Simulation summary

With B2GP-PLYP-D3(BJ)//ωB97X-D3(BJ), we obtain for the gas-phase dissociation RuO2I → RuO2 + I (remark: not checked against measurements) a bond dissociation energy at 0 K of 2.52 eV. Calculations on an In atom (bonded to 5 O; 3.45 Å from the defect) at interstitial H (charge -1; as H on metal; nearest metals In at 1.8 Å, In at 1.9 Å, In at 2.8 Å, In at 2.9 Å and In at 3.5 Å) in In2O3 in the amorphous state with HSE06 on r2SCAN geometries (remark: such values missed their lab check, which had only other elements; a learned potential made the glass; usually not the lowest form at this charge) yield a quadrupole coupling C_Q of ¹¹⁵In of -143 MHz. Calculations on the recoil ejection of CuCl from the surface of clean Cu(110) surface after addition of 1.4 Cl/nm² (kick along the outward normal to the group CuCl as a whole with ligands that it shared with its neighbours, which has 7 Cu-Cu and 1 Cl-Cu bonds to the surface and whose Cu lies 1.83 Å below the highest atom, 0.72 nm² cell at 0 K) with RPBE on r2SCAN geometries (remark: the same calculation in r2SCAN missed its lab check on differences between elements' cohesive energies) yield a frozen-atom removal energy (to take neutral CuCl far away with every atom frozen) of 2.99 eV. Calculations on the gas-phase dissociative ionization e⁻ + Ti(OiPr) → Ti + OiPr⁺ (rearranged) + 2 e⁻ with ωB97M-V//ωB97X-D3(BJ) (remark: not checked against measurements; a ground state's spin is unsure) yield a thermochemical threshold energy at 0 K of 9.43 eV. Calculations on an O atom (neighbours Ga at 1.81 Å (which has 4 O), Ga at 1.96 Å (5 O), Ga at 2.01 Å (4 O); 2.83 Å from the defect) at an O vacancy holding two H (charge +1; as one H on metal and a hydroxyl; the missing O was bonded to 3 Ga; nearest metals Ga at 1.9 Å, Ga at 1.9 Å, Ga at 2.5 Å, Ga at 3.3 Å and Ga at 3.5 Å) in Ga2O3 in the amorphous state with HSE06 on r2SCAN geometries (remark: a learned potential made the glass; this form is never the stable one in HSE06) yield a net s spin on the atom (in its PAW sphere) of 0.012 electrons and a net p spin on the atom (in its PAW sphere) of 0.069 electrons. Calculations on gaseous HfMe(NMe2)⁻ (doublet, anion of: (dimethylamido)(methyl)hafnium) with ωB97X-D3(BJ) (remark: more diffuse functions might bind the anion more) yield a Hf-C distance (center to ligand) of 2.249 Å, a Hf-N distance of 2.069 Å and a C-Hf-N angle of 132 degrees. With r2SCAN+rVV10, we obtain for SiHMe3 adsorbed on bare α-Al2O3(0001) (coverage 0.73 per nm², intact) (remark: at best metastable, as a reacted form is lower in r2SCAN+rVV10) a shortest bond from adsorbate H to surface Al of 1.79 Å, a largest change in Si-H bond length on adsorption of 0.050 Å and a largest change in Si-C bond length on adsorption of -0.019 Å. With harmonic transition-state theory on optB88-vdW//rev-vdW-DF2, we obtain for the dissociation step *CH3CO → *CH3 + *CO on the (111) facet of Ir (remark: the same calculation in rev-vdW-DF2 missed its lab check on barriers) a log10 of the forward rate constant in s⁻¹ (200 °C) of -0.7, a log10 of the forward rate constant in s⁻¹ (300 °C) of 1.8, a log10 of the forward rate constant in s⁻¹ (400 °C) of 3.5 and a log10 of the backward rate constant in s⁻¹ (300 °C, per site at unit coverages) of -4.5.